Calculated properties

- reaction Ru(EtCp)(dmpd)* + O* → Ru(CH3C(CH2)CC(CH2)CH3)(EtCp)* + OH* on Ru(10-11), dmpd: 2,4-dimethylpentadienyl: optB88-vdW//rev-vdW-DF2 (remark: the same calculation in rev-vdW-DF2 missed its lab check) activation barrier from the separately adsorbed reactants 1.74 eV
- elementary step CCHC(C)O* + O* → CCC(C)O* + OH* on Mo(321): RPBE//rev-vdW-DF2 activation barrier from the separately adsorbed reactants 1.87 eV